DFT results

[PBEsol] triclinic CsSnTeS₂ in P1, No. 1: computed minimum direct band gap = 1.198 eV
[DD-RSH-CAM] monoclinic AgInSO₅ in C2/c, No. 15: computed minimum direct band gap = 5.581 eV